First-principles data

According to r2SCAN meta-GGA, Au5 Cu4 Pt4 [No. 87] has an electronic density of states N(EF) with SO coupling of 0.39 per eV per atom.